Calculated properties

Formula & Space group & Case & Functional & Remark & Result & experiment \\
\hline
rhombohedral Na$_2$ZrMoO$_6$ & No. 146 & - & PBEsol & without LO-TO splitting & highest optical phonon frequency at Γ 883 cm⁻¹ & - \\
orthorhombic Hf$_3$SiO$_8$ & No. 71 & Imm2 order & PBE & - & V/N 12 Å3/atom & - \\
monoclinic V$_3$Se$_4$ & No. 12 & spins ferromagnetic & vdW-DF-cx & doubtful: it includes the strain energy of another functional's geometry & enthalpy of formation -0.8 eV per atom & - \\
Si4GeC3 & P-43m & -0.5% uniaxial strain along [111] & SevenNet-l3i5 (machine-learned potential) & - & V/N 13 Å3/atom & - \\
hexagonal SbVSe$_4$ & No. 187 & - & PBE+D3(BJ) & - & D$_{calc}$ 6.083 g/cm^3; average nearest-neighbor distance 2.654 Å; a-axis lattice constant 3.462 Å; cell length c 12.85 Å; average distance from the Sb site to its 6 nearest neighbors 2.778 Å & - \\
cubic BaSnO$_3$ & No. 221 & -0.5% uniaxial strain along [001] & PBE & - & E$_{strain}$ 0.289 meV per atom; stress along the uniaxial loading direction (positive for tension) -1.105 GPa & - \\
trigonal ordered ZnS$_{0.5}$Se$_{0.5}$ & No. 156 & at 2 GPa & PBEsol & - & change in cell volume -2.615 % & - \\
A15 Mo$_3$Ga & - & -0.75% uniaxial strain along [001] & r2SCAN & - & D$_{calc}$ 9.875 g/cm^3; average nearest-neighbor distance 2.537 Å; shortest bond length from Mo to its first coordination sphere 2.453 Å; distance from molybdenum to the furthest atom in its first coordination sphere 3.028 Å; average lateral strain 0.179 % & - \\
V2Co3Cu3 & C2/m & - & PBE & - & V/N 12 Å3/atom & - \\
tetragonal ZrCrN$_2$ & No. 123 & - & PBE & - & K$_0$ 226 GPa & - \\
monoclinic Pb$_4$Mg$_4$S$_7$Se & No. 8 & -0.5% biaxial strain in the (100) plane & CHGNet 0.3.0 (machine-learned potential) & doubtful: it relaxed to a cell whose proportions differ from the given one's by over 8% & V/N 28 Å3/atom & - \\
TiN & - & at 10 GPa & CHGNet 0.3.0 (machine-learned potential) & - & longitudinal acoustic velocity (polycrystalline average) 8.752 km s⁻¹; shear sound speed (polycrystalline) 3.770 km s⁻¹; θ$_D$ from elastic constants 603.9 K & TiN (B1, Fm-3m) at ambient pressure: Debye temperature 636 K (calorimetric, computed per mole of metal atoms only, low-temperature specific heat); TiN (Fm-3m) at ambient pressure: longitudinal speed of sound 9.4 km/s (Brillouin scattering), transverse speed of sound 5.72 km/s (Brillouin scattering) \\
rhombohedral ordered PbSe$_{0.5}$Te$_{0.5}$ & No. 166 & - & PBEsol & - & D$_{calc}$ 8.370 g/cm^3; average nearest-neighbor distance 3.101 Å; a-axis lattice constant 4.434 Å; cell length c 21.71 Å; average distance from the Pb site to its 6 nearest neighbors 3.136 Å & - \\
orthorhombic CdZnSSe & No. 26 & +1.2% uniaxial strain along [010] & MACE-MPA-0 (machine-learned potential) & - & V/N 25 Å3/atom & - \\
BiMnF6 & Cmme & - & r2SCAN & - & calculated E$_g$ sampled on the k-grid (possibly larger than the full-zone gap, set to 0 when less than 0.1 eV) 1.35 eV & - \\
wurtzite BP & - & - & PBE & doubtful: it includes the strain energy of another functional's geometry & enthalpy of formation -0.4 eV per atom & BP (cubic, F-43m): formation enthalpy -115.5 kJ/mol (298 K) \\